compound & symmetry & system & measured & method & remark & result \\
\hline
perovskite YTiO3 & Pnma & - & ordered moment = 0.77 μB (powder, for Ti, low temperature, neutron diffraction) & HSE12s & - & calculated E_gap (HOMO-LUMO) 2.931 eV; max. atomic spin moment m_s 0.755 Bohr magnetons \\
CdAt2 & R-3m & neutral At-on-Cd antisite (site 1 of 2), 24-atom cell & - & rev-vdW-DF2 & doubtful: the moment doesn't fit the electron count, so bands are partly filled on this k-mesh & calculated E_gap (HOMO-LUMO) 0.000 eV \\